formula & case & theory & remark & nuclear quadrupole coupling constant C_Q of ¹⁷O [MHz] & EFG tensor asymmetry \\
\hline
amorphous phase of InGaZnO$_4$ (3 K/ps quench) & O atom (bonded to 2 In and 1 Ga; 4.00 Å from the defect) at interstitial H (charge -1; as a hydroxyl; nearest metals Ga at 2.4 Å, Ga at 2.4 Å, Zn at 2.5 Å, In at 3.1 Å and In at 3.2 Å) & r²SCAN & such values missed their lab check; a learned potential made the glass; metals trap two of the electrons, and in HSE06 such forms are almost never as stable as charge +1; includes a lasting rearrangement of the glass & 3.95 & 0.15 \\